ZnPd6Ta (P4/mmm) by PBEsol => volume 14.6 Å³/atom
CoPdNi2Si4 (Pm), +1.5% biaxial strain in the (001) plane by GFN1-xTB (tight binding) => volume 14.0 Å³/atom
Zr2Y2Se7 (C2/m) by HSE06 => volume 32.4 Å³/atom
Cr2Ti3 (I4/mmm) by SevenNet-l3i5 (machine-learned potential) => volume 14.5 Å³/atom